## Si(111), with one F on each top Si atom
r²SCAN+rVV10 results
remark: an idealized termination; a thin slab's edges, which may be those of its other face
valence band maximum relative to the vacuum level: -6.69 eV
conduction band minimum relative to the vacuum level: -5.53 eV